Within PBEsol+D3, AgPO3 (R3m) is found to have a m_h* (harmonic average over directions) of 2.539 m_0.
ordered AlP0.75As0.25 (Amm2) was studied in DFT (PBEsol), where its effective mass of electrons equals 0.30 m_0.
Within PET-OMat-S (machine-learned potential), In3AlAs3Bi (R3m) is found to have a G_Hill of 18.37 GPa, a Hill-averaged Young's modulus of 48.41 GPa, an elastic constant C11 of 70.38 GPa, an elastic constant C12 of 28.61 GPa, an elastic constant C13 of 29.46 GPa and an elastic constant C33 of 83.00 GPa.
Within DFT (PBE), Sn5MgO6 (Cm) is found to have an effective mass of electrons of 0.32 m_0.
Within SevenNet-l3i5 (machine-learned potential), ordered LiTa0.5Nb0.5O3 (Pmm2) is found to have a G_Hill of 56.82 GPa, a Hill-averaged Young's modulus of 146.7 GPa, a Hill-averaged Poisson ratio of 0.291, a longitudinal wave velocity of the polycrystalline aggregate of 6.251 km/s, a transverse elastic wave velocity in the polycrystal of 3.397 km/s and a θ_D from elastic constants of 480.6 K.
Within DFT (PBEsol), MoN (P6_3/mmc) (+1.6% strain along [0001], no Poisson relaxation) is found to have a mean density of states in a window of roughly ±0.2 eV centred on E_F of 0.388 states/eV per atom, a ΔE vs. the undeformed cell of 6.104 meV atom⁻¹ and a stress along the uniaxial loading direction (positive for tension) of 12.55 GPa.
ordered Hf0.5Zr0.25Ti0.25N (Cm) (+3% (001) biaxial strain) was studied in DFT (PBE), where its mean density of states in a window of roughly ±0.2 eV centred on E_F equals 0.372 states/eV per atom.
NbIr2RuO8 (Cmm2) was studied in revPBE (remark: doubtful: it includes the strain energy of another functional's geometry), where its E_f equals -1.23 eV atom⁻¹.